DFT results

| Compound | Symmetry | System | experiment | Theory | Remark | Surface energy per unit area [J/m^2] |
|---|---|---|---|---|---|---|
| GaAgMg2Se4 | I-42m, No. 121 | (100) face, 8.9 Å film | - | GGA-PBEsol | - | 0.73 |
| Au2NiLa | Cmcm, No. 63 | (001) face, 15.0 Å film | - | vdW-DF-C09 | doubtful: it includes the strain energy of another functional's geometry | 1.82 |
| MoAl | Fd-3m | (110) surface, 4.4 Å film | - | HSE | doubtful: it includes the strain energy of another functional's geometry | 2.33 |
| Ni3CoSc4 | P4/mmm, No. 123 | (110) face, 6.6 Å film | - | PET-OMat-S (machine-learned potential) | - | 1.33 |
| UAg2Tl2Se4 | C2/m | (010) surface, 8.3 Å film | - | GGA-PBEsol | - | 0.53 |
| Zn3Cd2S3Se2 | Imm2, No. 44 | (100) face, 6.0 Å film | - | HSEsol+SOC | doubtful: it includes the strain energy of another functional's geometry | 0.48 |
| Al3Ni2CoZr3 | P-62m, No. 189 | (10-10) face, 11.7 Å film | - | PET-OMat-S (machine-learned potential) | - | 1.90 |
| Fe2Ge | I4/mmm | (101) surface, 11.3 Å film | - | r²SCAN+rVV10 | doubtful: it includes the strain energy of another functional's geometry | 1.86 |
| GaZn2AgS4 | I-42m, No. 121 | (100) face, 13.7 Å film | - | r²SCAN | - | 0.79 |
| AlPt2Mg | P4/mmm, No. 123 | (110) face, 4.1 Å film | - | GGA-PBEsol | - | 1.69 |
| Pt | I4/mmm | (110) surface, 16.6 Å film | Pt (Fm-3m): mean surface energy 2.28 J/m² (solid at melting point) | r²SCAN | - | 1.60 |
| Pd3Fe | I4/mmm, No. 139 | (100) face, 3.8 Å film | - | r²SCAN+SOC | - | 1.71 |